Simulation summary

HSE06@PBE gives InI (indium(I) iodide) (space group #63) a computed band gap of 1.3 eV.
DFT (PBEsol) gives ordered MnAlSi0.5Ge0.5 (space group #99) (1 + 1 superlattice) a volume of 14 Å³/atom.
PBEsol+SOC gives ordered BaZr0.5Ti0.5O3 (space group #123) (1 + 1 superlattice) (remark: doubtful) a hole mass (harmonic mean over directions) of 1.266 m_e.
PW91 predicts that Fe1 Si2 W1 (space group #38) has a magnetic moment of 0.2 μB/atom.
MACE-MPA-0 (machine-learned potential) gives Cu3 Ir4 Ni1 (space group #3) a bulk modulus of 241 GPa.
PBE+D3(BJ) predicts that a freestanding sheet of Bi2S3 (bismuth sulfide) has an ionization potential of 6.4 eV.
PBE+D3(BJ) gives a freestanding sheet of SiTe2 (silicon ditelluride) (two layers, parallel, Te over Si) a lattice constant a of 3.741 Å, a mean distance to the nearest neighbour of 2.710 Å, a height between the outermost atoms of 9.858 Å and a spacing of the two layers' centres of 6.583 Å.
HSEsol predicts that ordered Ge0.5Sn0.25Si0.25O2 (space group #1) (1 + 1 superlattice) has a computed band gap of 4.8 eV.
DFT (r2SCAN) gives a freestanding sheet of ZrS2 (zirconium disulfide) (two layers, turned 180°, S over S) an ionization potential of 6.7 eV.
DFT (PBEsol) predicts that ordered Cs0.5Rb0.5O (space group #47) (2 + 2 superlattice) has a hole mass (harmonic mean over directions) of 2.192 m_e.
DFT-LDA predicts that a freestanding sheet of FeBr2 (iron(II) bromide) has a density of states within about 0.2 eV of the Fermi level of 1.085 states/eV per atom, a spin polarisation near the Fermi level of -100 % and a largest spin moment on one atom of 3.443 μB.
PBE+D3(BJ) gives a sheet of BiSbSeTe2 a formation energy of -0.2 eV/atom.
DFT (r2SCAN) predicts that Al2 Co2 Ti1 W1 (space group #44) (1 + 1 superlattice) (remark: doubtful: it includes the strain energy of another functional's geometry) has a formation energy of -0.2 eV/atom.
WC gives As1 Ba1 Br1 (space group #9) (remark: doubtful: it includes the strain energy of another functional's geometry) a formation energy of -1.2 eV/atom.
PBE+D3(BJ) predicts that a freestanding sheet of ordered InSe0.5S0.5 (two layers, parallel, Se over a hollow) has a binding energy of the two layers of 0.296 J/m².
rev-vdW-DF2 predicts that Mo1 Nb1 S1 Se1 Te2 (space group #156) (2 + 2 superlattice) has a density of states within about 0.4 eV of the Fermi level of 0.454 states/eV per atom, a spin polarisation near the Fermi level of -2.59 % and a largest spin moment on one atom of 0.151 μB.
PBE0@PBE predicts that ordered Cd0.25Mg0.25Zn0.5Se0.5S0.5 (space group #156) (2 + 2 superlattice) has a computed band gap of 3.2 eV.
rev-vdW-DF2 gives WMoS4 (space group P-6m2) a bulk modulus of 59 GPa.
DFT (PBE) predicts that In2AlBN4 (space group P3m1) (1 + 1 superlattice) has a density of 5.563 g/cm³, a mean distance to the nearest neighbour of 1.841 Å, a lattice constant a of 3.228 Å, a lattice constant c of 10.70 Å, a mean distance from Al to its 4 nearest neighbours of 1.936 Å and a mean distance from B to its 4 nearest neighbours of 1.820 Å.
r2SCAN+SOC gives a freestanding sheet of Ge1 Pb1 Se2 Te1 (two layers, parallel, Se over Te) a density of states within about 0.2 eV of the Fermi level of 0.602 states/eV per atom.
DFT (PBE) gives ordered In0.25Ga0.25Al0.5As0.75Sb0.25 (space group #1) (1 + 1 superlattice) a hole mass (harmonic mean over directions) of 0.134 m_e.
PET-MAD-S 1.6+D3(BJ) (machine-learned potential) gives NaAgCl2 (space group P4/mmm) (3 + 3 superlattice) a volume of 21 Å³/atom.
PET-OMAD-S+D3(BJ) (machine-learned potential) gives Al2Ga2PAs2Sb (space group Cm) (2 + 2 superlattice) a volume of 23 Å³/atom.
optB86b-vdW gives a freestanding sheet of InTe (indium monotelluride) (two layers, turned 180°, Te over a hollow) a computed smallest direct gap of 0.972 eV.